In experiments on InAs (F-43m), the density is 5.66 g/cm³ (300 K) and the cohesive energy is 3.1 eV per atom (298 K). With r²SCAN+rVV10, we obtain for InAs (indium monoarsenide) (P4$_{2}$/mnm, No. 136) a density of 5.31 g/cm³, an energy above competing phases of 78 meV/atom and a cohesive energy of 3.14 eV/atom.

Calculations on Ag$_{4}$Ir$_{6}$O$_{19}$ (I23, No. 197) with r2SCAN meta-GGA yield a density of 8.21 g/cm³, an energy above competing phases of 107 meV/atom, a cohesive energy of 4.28 eV/atom and a states at Fermi level of 0.67 per eV per atom.